Simulation summary

Crystal & Space group & System & Functional & Remark & Result & measured \\
\hline
(01$\bar{1}$2)-oriented Au1 Nd1 S2 surface & R$\bar{3}$m & - & r2SCAN+rVV10 & - & surface energy σ 0.51 J/m2 & - \\
Co2 In1 Zr1 & Fm$\bar{3}$m & - & r²SCAN & - & modulus of rigidity (G) 87 GPa; Young modulus 215 GPa & - \\
(001)-oriented Ba6 O2 Sn1 surface & C2/m & - & r2SCAN+rVV10 & - & workfunction 2.72 eV & - \\
KTcO3 & Cmmm & (010) surface & r²SCAN & - & r2SCAN molecular adsorption energy of H$_{2}$ -0.11 eV & - \\
MgZnSi2P4 & I-4 & - & HSE & - & V/N 20.0 Å³/atom & - \\
N3 Sc4 Si1 & P6$_{3}$/mmc & - & r²SCAN & - & modulus of rigidity (G) 125 GPa; Young modulus 299 GPa & - \\
Mo1 N4 Si2 & R3m & - & r2SCAN+rVV10 & - & V/N 10.3 Å³/atom & - \\
Li2 O2 Pb1 & C2/c & - & r²SCAN & - & ρ 7.01 g/cm³; energy relative to competing phases 52 meV per atom; atomisation energy per atom 3.95 eV/atom & - \\
Ca4Al6O13 & I-43m & - & GGA-PBEsol & - & formation energy per atom -3.05 eV/atom & - \\
SrAl4O7 & C2/c & - & derived from a search for surface states (r2SCAN) & may differ on a face or cut of like energy & surface-to-bulk band gap ratio (semilocal DFT) 85 % & - \\
Ba7 Be1 Ca8 O32 & P1 & spin-paired calculation & PBE0 & - & calculated E$_{g}$^dir 5.39 eV; ρ 4.24 g/cm³ & - \\
(001)-oriented Ni6 Pd5 W4 surface & Immm & spin-paired calculation & r²SCAN & - & surface energy σ 1.70 J/m2 & - \\
chalcopyrite MgSiP$_{2}$ & I$\bar{4}$2d & H interstitial (H$_\text{i}$) & r²SCAN & - & H binding energy (one added atom) -1.68 eV; volume change on inserting one H atom 14.5 Å³; ΔM$_{tot}$ of the cell on adding one H atom 1 μB & - \\
K2 Se2 Ta1 & P6$_{3}$/mmc & - & r2SCAN+rVV10 & - & formation energy per atom -0.79 eV/atom & - \\
Cu2 Ga1 & P$\bar{6}$2m & - & r²SCAN & - & bulk modulus B 138 GPa & - \\
(132)-oriented Ag2 Be1 Pb1 S4 surface & I$\bar{4}$ & - & r2SCAN+rVV10 & perhaps lowered by a distortion & surface energy σ 0.64 J/m2 & - \\
As2 Ca4 Cd2 Se3 & P$\bar{3}$m1 & - & HSE & - & calculated band-gap energy 1.89 eV & - \\
AgAuSc2O4 & R-3m & - & r²SCAN & - & ρ 6.90 g/cm³; atomisation energy per atom 5.68 eV/atom & - \\
C3 O2 W4 & R$\bar{3}$m & - & r²SCAN & - & V/N 11.0 Å³/atom & - \\
Os3As2S4 & P21/c & - & r²SCAN & - & bulk modulus B 174 GPa & - \\
Ag2 F1 O3 P1 & C2/c & - & r²SCAN & - & modulus of rigidity (G) 10 GPa; Young modulus 28 GPa & - \\
Cu3Au-type Pt$_{3}$In & - & - & r²SCAN & - & bulk modulus B 220 GPa & - \\
Al5 O12 Sc3 & Ia$\bar{3}$d & - & DD-RSH-CAM & - & calculated band-gap energy 7.70 eV & - \\
Al1 Ba2 O6 Ta1 & Fm$\bar{3}$m & - & r²SCAN & - & calculated E$_{g}$^dir 4.14 eV & - \\
AlWO4 & C2/m & - & r²SCAN & - & ρ 7.69 g/cm³; energy relative to competing phases -16 meV per atom; atomisation energy per atom 6.53 eV/atom & density 7.69 g/cm³ (single crystal) \\
TiMoN2 & P63/mmc & - & r²SCAN & - & modulus of rigidity (G) 138 GPa; Young modulus 363 GPa & - \\
(010)-oriented La1 O4 Ta1 surface & C2/c & atoms: as cut, against: InP & r²SCAN & - & ionization potential (semilocal DFT) 7.27 eV; EA (semi-local DFT) 2.67 eV; conduction band offset relative to InP (semilocal DFT) 1.66 eV; hole barrier ΔE$_{v}$ from InP with a semi-local functional 1.91 eV; barrier height min(Φ$_{e}$, Φ$_{h}$) from InP at the semi-local DFT level 1.66 eV & - \\
(10$\bar{1}$)-oriented Pb1 Rb2 S3 surface & C2/m & - & r²SCAN & - & surface energy σ 0.19 J/m2 & - \\
Ag1 H1 Zr1 & P4/nmm & - & r²SCAN & - & formation energy per atom -0.30 eV/atom & - \\
Br1 P1 Sn1 & P4$_{1}$ & - & GGA-PBEsol & - & net magnetization 0.00 μB per atom & - \\
O2 Sn1 & Pnma & - & r²SCAN & - & formation energy per atom -1.77 eV/atom & O2 Sn1 (rutile, P42/mnm): formation enthalpy -138.8 kcal/mol \\
HfZrMnFeSi2 & Pmc21 & - & r²SCAN & - & formation energy per atom -0.71 eV/atom & - \\